Calculated properties

According to r2SCAN+rVV10 shifted to the HSE06 gap, C6H6NO6P (P21) has a refractive index at long wavelengths of 1.76, an electronic permittivity of 3.11, a refractive index at 589 nm of 1.82, a birefringence at long wavelengths of 0.267, a birefringence at 589 nm of 0.305 and a Abbe number of 16.

According to r2SCAN shifted to the HSE06 gap, Hf₂ON₂ (P2/c, No. 13) has a refractive index at long wavelengths of 2.56, an electronic permittivity of 6.55, a refractive index at 589 nm of 2.69, a birefringence at long wavelengths of 0.160, a birefringence at 589 nm of 0.192 and a Abbe number of 15.

At the r2SCAN shifted to the HSE06 gap level, Li₃PuSe₃ (lithium plutonium selenide) (R-3, No. 148) shows a refractive index at long wavelengths of 2.16, an electronic permittivity of 4.67, a refractive index at 589 nm of 2.26, a birefringence at long wavelengths of 0.036, a birefringence at 589 nm of 0.071 and an onset of direct absorption at 1 per μm of 2.68 eV.

At the r2SCAN+rVV10 shifted to the HSE06 gap level, C₁₇H₁₀ClF₄N₃ (P-1, No. 2) shows a refractive index at long wavelengths of 1.76, an electronic permittivity of 3.09, a refractive index at 589 nm of 1.81, a birefringence at long wavelengths of 0.261, a birefringence at 589 nm of 0.304 and a Abbe number of 20.

According to r2SCAN shifted to the HSE06 gap, B₄PoO₈ (C2/c, No. 15) has a refractive index at long wavelengths of 1.95, an electronic permittivity of 3.81, a refractive index at 589 nm of 1.98, a birefringence at long wavelengths of 0.090, a birefringence at 589 nm of 0.097 and a Abbe number of 42.

According to r2SCAN+U shifted to the HSE06 gap, Ca₂Cr(PO₄)₂·2H₂O (P-1, No. 2) has a refractive index at long wavelengths of 1.64, an electronic permittivity of 2.68, a refractive index at 589 nm of 1.65, a birefringence at long wavelengths of 0.032, a birefringence at 589 nm of 0.032 and a Abbe number of 76.

According to r2SCAN shifted to the HSE06 gap, NdSF (P4/nmm, No. 129) has a refractive index at long wavelengths of 2.31, an electronic permittivity of 5.32, a refractive index at 589 nm of 2.42, a birefringence at long wavelengths of 0.169, a birefringence at 589 nm of 0.224 and an onset of direct absorption at 1 per μm of 2.63 eV. Measurements on it find a refractive index of 2.04 (tetragonal, PbFCl type, least principal value, immersion).

According to r2SCAN shifted to the HSE06 gap, SrOs2F11 (I4/mcm) has a refractive index at long wavelengths of 2.47, an electronic permittivity of 6.12, a refractive index at 589 nm of 1.50, a birefringence at long wavelengths of 1.170, a birefringence at 589 nm of 0.245 and an onset of direct absorption at 1 per μm of 0.64 eV.

According to r2SCAN+rVV10 shifted to the HSE06 gap, Tl₃Dy₃PaS₈ (thallium dysprosium protactinium sulfide) (R-3m, No. 166) has a refractive index at long wavelengths of 2.35, an electronic permittivity of 5.51, a refractive index at 589 nm of 2.49, a birefringence at long wavelengths of 0.003, a birefringence at 589 nm of 0.001 and an onset of direct absorption at 1 per μm of 2.32 eV.

At the r2SCAN+rVV10 shifted to the HSE06 gap level, Mg2CdZnSe4 (I-42m) shows a refractive index at long wavelengths of 2.27, an electronic permittivity of 5.16, a refractive index at 589 nm of 2.41, a birefringence at long wavelengths of 0.016, a birefringence at 589 nm of 0.023 and an onset of direct absorption at 1 per μm of 2.74 eV.

At the r2SCAN+rVV10 shifted to the HSE06 gap level, BiSb₃S₆ (P2₁/m, No. 11) shows a refractive index at long wavelengths of 3.39, an electronic permittivity of 11.5, a refractive index at 589 nm of 4.12, a birefringence at long wavelengths of 0.418, a birefringence at 589 nm of 0.828 and an onset of direct absorption at 1 per μm of 1.77 eV.

At the r2SCAN shifted to the HSE06 gap level, CsKRhF₆ (cesium potassium rhodium fluoride) (P312, No. 149) shows a refractive index at long wavelengths of 1.48, an electronic permittivity of 2.19, a refractive index at 589 nm of 1.50, a birefringence at long wavelengths of 0.012, a birefringence at 589 nm of 0.017 and an onset of direct absorption at 1 per μm of 2.46 eV.

According to r2SCAN+U shifted to the HSE06 gap, Ca2MnO4 (I41/acd) has a refractive index at long wavelengths of 2.20, an electronic permittivity of 4.86, a refractive index at 589 nm of 2.33, a birefringence at long wavelengths of 0.004, a birefringence at 589 nm of 0.028 and an onset of direct absorption at 1 per μm of 2.93 eV.

According to r2SCAN shifted to the HSE06 gap+SOC, K₃Bi₂ScTe₆ (potassium bismuth scandium telluride) (C2/m, No. 12) has a refractive index at long wavelengths of 3.27, an electronic permittivity of 10.7, a refractive index at 589 nm of 3.46, a birefringence at long wavelengths of 0.615, a birefringence at 589 nm of 0.355 and an onset of direct absorption at 1 per μm of 1.70 eV.

At the r2SCAN+rVV10 shifted to the HSE06 gap level, Rb₃Ag₃MgCl₈ (rubidium silver magnesium chloride) (R-3m, No. 166) shows a refractive index at long wavelengths of 1.71, an electronic permittivity of 2.92, a refractive index at 589 nm of 1.73, a birefringence at long wavelengths of 0.012, a birefringence at 589 nm of 0.014 and a Abbe number of 43.

At the r2SCAN shifted to the HSE06 gap level, CaMg₂RuH₈ (calcium magnesium ruthenium hydride) (P-3m1, No. 164) shows a refractive index at long wavelengths of 2.07, an electronic permittivity of 4.27, a refractive index at 589 nm of 2.12, a birefringence at long wavelengths of 0.025, a birefringence at 589 nm of 0.027 and a Abbe number of 26.

According to r2SCAN+rVV10 shifted to the HSE06 gap, KNaBeBr4 (P21/m) has a refractive index at long wavelengths of 1.73, an electronic permittivity of 2.98, a refractive index at 589 nm of 1.75, a birefringence at long wavelengths of 0.006, a birefringence at 589 nm of 0.006 and a Abbe number of 39.

At the r2SCAN shifted to the HSE06 gap level, Nd₂SnS₅ (neodymium tin sulfide) (Pbam, No. 55) shows a refractive index at long wavelengths of 2.94, an electronic permittivity of 8.64, a refractive index at 589 nm of 3.19, a birefringence at long wavelengths of 0.013, a birefringence at 589 nm of 0.208 and an onset of direct absorption at 1 per μm of 0.78 eV.

At the r2SCAN+U shifted to the HSE06 gap level, ThPaV₂O₈ (thorium protactinium vanadium oxide) (I-4, No. 82) shows a refractive index at long wavelengths of 2.28, an electronic permittivity of 5.18, a refractive index at 589 nm of 2.47, a birefringence at long wavelengths of 0.038, a birefringence at 589 nm of 0.036 and an onset of direct absorption at 1 per μm of 2.31 eV.

At the r2SCAN shifted to the HSE06 gap level, RbHoO2 (R-3m) shows a refractive index at long wavelengths of 1.83, an electronic permittivity of 3.34, a refractive index at 589 nm of 1.85, a birefringence at long wavelengths of 0.060, a birefringence at 589 nm of 0.063 and a Abbe number of 43.

At the r2SCAN shifted to the HSE06 gap level, NaEuCr₂O₈ (sodium europium chromium oxide) (I-4, No. 82) shows a refractive index at long wavelengths of 2.19, an electronic permittivity of 4.80, a refractive index at 589 nm of 2.36, a birefringence at long wavelengths of 0.079, a birefringence at 589 nm of 0.136 and an onset of direct absorption at 1 per μm of 2.58 eV.

At the r2SCAN+rVV10 shifted to the HSE06 gap level, PbC12N4H10Cl2 (P-1) shows a refractive index at long wavelengths of 1.90, an electronic permittivity of 3.61, a refractive index at 589 nm of 2.00, a birefringence at long wavelengths of 0.524, a birefringence at 589 nm of 0.674 and a Abbe number of 9.8.

At the r2SCAN shifted to the HSE06 gap level, K₂TiTeO₆ (R3, No. 146) shows a refractive index at long wavelengths of 1.84, an electronic permittivity of 3.39, a refractive index at 589 nm of 1.88, a birefringence at long wavelengths of 0.091, a birefringence at 589 nm of 0.105 and a Abbe number of 30.

According to r2SCAN+rVV10 shifted to the HSE06 gap, RbLiZnBr₄ (rubidium lithium zinc bromide) (P2₁/m, No. 11) has a refractive index at long wavelengths of 1.75, an electronic permittivity of 3.08, a refractive index at 589 nm of 1.79, a birefringence at long wavelengths of 0.029, a birefringence at 589 nm of 0.031 and a Abbe number of 35.